Simulation summary

DFT-r2SCAN run on γ′-Cu3Al, (102) facet finished: surface formation energy = 1.62 J/m^2